First-principles data

CoPdS2 [P-6m2] / r2SCAN / elastic constant C13: 69.22 GPa / elastic constant C33: 424.3 GPa / elastic constant C44: 28.09 GPa / Poisson's ratio (Hill average): 0.333 / longitudinal speed of sound in a polycrystal: 5.412 km/s / transverse speed of sound in a polycrystal: 2.711 km/s
RbZnP [P-6m2] / optB88-vdW / elastic constant C13: 20.17 GPa / elastic constant C33: 75.88 GPa / elastic constant C44: 24.69 GPa / Poisson's ratio (Hill average): 0.228 / longitudinal speed of sound in a polycrystal: 4.849 km/s / transverse speed of sound in a polycrystal: 2.878 km/s
Sc2Se2S [R3m] / r2SCAN+rVV10 / elastic constant C13: 13.25 GPa / elastic constant C33: 45.08 GPa / elastic constant C44: 10.53 GPa / Poisson's ratio (Hill average): 0.256
Sr2OTe [P4/nmm] / PBEsol / elastic constant C13: 16.12 GPa / elastic constant C33: 90.97 GPa / elastic constant C44: 16.06 GPa / Poisson's ratio (Hill average): 0.329
Ti5Cu4Al [P4/mmm], in the unit cell of Ti5Ru4Al / PBEsol / elastic constant C13: 130.8 GPa / elastic constant C33: 147.5 GPa / elastic constant C44: 74.51 GPa / largest spin moment on one atom: 0.577 μB / Poisson's ratio (Hill average): 0.378 / longitudinal speed of sound in a polycrystal: 5.556 km/s
ordered Ga0.6Al0.4P0.4Sb0.6 [I-4m2] / r2SCAN / elastic constant C13: 46.45 GPa / elastic constant C33: 104.2 GPa / elastic constant C44: 48.06 GPa / Poisson's ratio (Hill average): 0.247 / Vickers hardness (empirical estimate): 6.020 GPa / longitudinal speed of sound in a polycrystal: 5.123 km/s
NbCu2 [P6/mmm] / PBEsol / elastic constant C13: 99.17 GPa / elastic constant C33: 371.5 GPa / elastic constant C44: 63.80 GPa / Poisson's ratio (Hill average): 0.290 / longitudinal speed of sound in a polycrystal: 5.784 km/s / transverse speed of sound in a polycrystal: 3.146 km/s
ScMnGa [P4/nmm] / LDA / elastic constant C13: 88.74 GPa / elastic constant C33: 171.6 GPa / elastic constant C44: 46.16 GPa / largest spin moment on one atom: 1.855 μB / magnetocrystalline anisotropy (positive for an easy axis): 0.073 meV/atom / magnetocrystalline anisotropy per volume (positive for an easy axis): 0.745 MJ/m³